Simulation summary

Q: What does PW91 give for a sheet of NiBi₂S₂Te₂ (remark: doubtful)?
A: The electron affinity is 4.54 eV.

Q: What does WC give for a sheet of WSSe (+1% uniaxial strain along a shortest lattice vector)?
A: The electron affinity is 3.83 eV.

Task: estimate the DFT-PBE result for a sheet of PbZnTe2 (-0.5% biaxial strain in its plane) (remark: doubtful).
Answer: electron affinity 4.20 eV

Task: estimate the PBE0@PBE result for a sheet of SnS2.
Answer: electron affinity 4.48 eV

Task: estimate the WC result for a sheet of GeBiSbTe4 (remark: doubtful).
Answer: electron affinity 4.24 eV

Q: What does DFT-PBEsol give for a sheet of LiBiBr4 (+0.5% biaxial strain in its plane)?
A: The electron affinity is 4.55 eV.

Q: What does DFT-PBEsol give for a sheet of SnGeHf₂O₆ (remark: doubtful)?
A: The electron affinity is 2.79 eV.

Q: What does LAK give for a sheet of AsSbSTe2 (+3% biaxial strain in its plane) (remark: doubtful)?
A: The electron affinity is 5.40 eV.